Calculated properties

* Rb3KH4 (Cmmm): r²SCAN+D3(BJ) ΔEf -0.30 eV atom⁻¹
* TiCdGa2 (P4/mmm): LDA ΔEf -0.31 eV atom⁻¹
* Sn2Hf2SeS (P4mm): PBEsol ΔEf -0.78 eV atom⁻¹
* In2TlCsI4 (P2/m): LDA (remark: doubtful: it includes the strain energy of another functional's geometry) ΔEf -0.91 eV atom⁻¹
* AlGa2Sb3 (C222): PET-MAD-S 1.6+D3(BJ) (machine-learned potential) ΔEf -0.21 eV atom⁻¹
* GaCuSeS (Cc): LDA ΔEf -0.57 eV atom⁻¹
* TiMoAu (P4/nmm): HSE06 ΔEf -0.33 eV atom⁻¹
* Ir7Co (Fm-3m): LDA (remark: doubtful) ΔEf 0.03 eV atom⁻¹
* NaRb2CsF4 (Imm2): PET-MAD-S 1.6 (machine-learned potential) ΔEf -2.82 eV atom⁻¹
* Ni3Ca2P4 (P-4m2): LAK (remark: doubtful: it includes the strain energy of another functional's geometry) ΔEf -0.78 eV atom⁻¹
* Be4Li4AsP3 (Imm2): HSE06 ΔEf -0.60 eV atom⁻¹
* GaAl4P4N (P1): r²SCAN+D3(BJ) (remark: doubtful: it includes the strain energy of another functional's geometry) ΔEf -0.74 eV atom⁻¹
* ZnLi4N2 (R-3m): r²SCAN (remark: doubtful) ΔEf -0.48 eV atom⁻¹
* Hf2NbCN2 (I4mm): HSE06 (remark: doubtful: it includes the strain energy of another functional's geometry) ΔEf -1.34 eV atom⁻¹
* NbZr4ScSi4 (P4/m): r²SCAN ΔEf -0.90 eV atom⁻¹
* Al2AsSb (R3m): PBEsol ΔEf -0.23 eV atom⁻¹